First-principles data

Crystal; Space group; System; Functional; Remark; Electron effective mass [mₑ]
Mo2S3Se; P21/m; sheet, 2 layers; r2SCAN+rVV10; -; 0.55
brucite MgH2O2; P-3m1, trigonal; 2D slab, 5 layers; PBE+D3(BJ); -; 0.85
monoclinic Hf2ZrS6; C2/m, monoclinic; 2D slab, 2 layers; PBE; doubtful; 0.45
rhombohedral ordered AlP0.5As0.5; R3m, rhombohedral; -; revTPSS; -; 0.31
MnP2SnS6; -; 2D slab; LDA; doubtful; 3.89
Hf2ZrS4TeSe; Cm; -; PBE+D3(BJ); doubtful; 0.52
rhombohedral ordered Ga0.5Al0.5ScO3; R3, rhombohedral; -; PBEsol; -; 0.70
monoclinic ordered InAlSe0.5S2.5; C2, monoclinic; -; PBEsol; -; 0.12
MoO3-II; P21/m, monoclinic; -; vdW-DF2; doubtful; 1.01
rhombohedral ordered Al0.5In0.5GaO3; R3, rhombohedral; -; WC; -; 0.25
Ge2SeTe; P21/m; -; rev-vdW-DF2; -; 0.22
rhombohedral BiSbSTe2; R3m, rhombohedral; 2D slab, 1 layer; PBE+D3(BJ); -; 0.10
rhombohedral PbSnI6; R3, rhombohedral; -; rev-vdW-DF2; -; 0.89
orthorhombic LaVN2F2; Imma, orthorhombic; -; PBEsol; -; 1.74
monoclinic ordered In0.5Ga0.5Se; Cm, monoclinic; -; PBE+D3(BJ); -; 0.09
trigonal In4ScAlAs6; P3m1, trigonal; -; r2SCAN; -; 0.09
monoclinic Y2SiGeO7; Cm, monoclinic; -; TPSS; -; 0.48
orthorhombic Sc3BiO4Se2; Amm2, orthorhombic; -; LDA; -; 0.77
monoclinic ordered InGaMg0.5Cd0.5O4; Pm, monoclinic; -; PBEsol; -; 0.20
1T-HfS2; -; 2D slab, 2 layers; GLLB-SC; doubtful: the result may have an error that comes from the set-up or the analysis; 0.44
In3AlGa2P3As3; Cm; -; RPBE; -; 0.06
cubic ordered K0.25Rb0.75H; Pm-3m, cubic; -; PBEsol; -; 0.50
monoclinic ordered Sc0.6Al0.1In0.3N; Pm, monoclinic; -; PBEsol; doubtful; 0.61
YScAl2N4; Cmmm; -; PBE; -; 0.26
hexagonal GaS; -; 2D slab, 2 layers; r2SCAN+D3(BJ); -; 0.54
Hf2SnS6; C2/m; sheet, 1 layer; PBE+D3(BJ); -; 0.47
triclinic ordered Hf0.5Zr0.5BrCl3; P1, triclinic; -; LDA; doubtful; 4.12
monoclinic ordered K0.5Li0.5TaO3; C2, monoclinic; -; r2SCAN; doubtful; 2.38
triclinic InGa3AlBP6; P1, triclinic; -; PBEsol; -; 0.36
monoclinic ordered GaTe0.25Se0.25S0.5; Pm, monoclinic; -; LDA; doubtful: it relaxed to a cell whose proportions differ from the given one's by over 8%; 0.30
monoclinic ordered Ga0.6Al0.4As0.8P0.2; Cm, monoclinic; -; LDA; doubtful; 0.08
BaSr3Al2Nb2O12; I4mm; -; rSCAN; doubtful; 0.44